Computed values

compound & symmetry & method & remark & energy of formation [eV per atom] \\
\hline
CdSnZn$_2$Te$_4$ & No. 82 & hybrid DFT (HSE06) & doubtful: it includes the strain energy of another functional's geometry & -0.4 \\